Computed values

Compound  Space group  System  Functional  Remark  Result
triclinic ordered ZnSn0.25Ge0.25Si0.5N2  P1, triclinic  biaxially strained by -3% in the (001) plane, cell otherwise fixed  HSE06@PBE  -  calculated direct band gap 3.725 eV
triclinic sodium orthostannate (Na4SnO4)  P-1, triclinic  uniaxial strain ε = -2% along [001]  PBE  -  energy difference ΔE with respect to the unstrained lattice 1.111 meV/atom; longitudinal stress in uniaxial tension (+) or compression (−) -1.031 GPa
monoclinic PtSi4Ti3  Pm, monoclinic  -  RPBE  -  DOS near E_F (about ±0.2 eV) 0.648 states/eV per atom
orthorhombic Ge2LiNiO6  C222, orthorhombic  -  r2SCAN  -  magnetic moment 0.0 μB per atom
Li3Ga2FeS6  -  sheet  HSE06  not the ground state  calculated energy gap 2.2 eV
tetragonal BiO6Ru2Sc  P4/mmm, tetragonal  -  PBEsol  -  theoretical density 7.830 g/cm^3; mean NN distance 2.071 Å; cell parameter a 5.676 Å; unit-cell parameter c 3.634 Å; avg. NN distance at the Ru site (6 neighbors) 1.966 Å
orthorhombic TiW  Cmmm, orthorhombic  -  LDA  -  min. optical phonon freq. at Γ (imag. as negative) 159.3 cm^-1
monoclinic silica (SiO2)  C2, monoclinic  -  GLLB-SC  doubtful  reciprocal of the direction-averaged inverse hole effective mass 6.160 m_0